Calculated properties

ordered Sc₀.₁₂₅Al₀.₈₇₅N (Cm), interstitial Ar atom, ordered alloy
functional: r²SCAN
Bader charge of the Ar atom (defect charge +1): -0.15 e
Bader charge of the Ar atom (defect charge 0): -0.22 e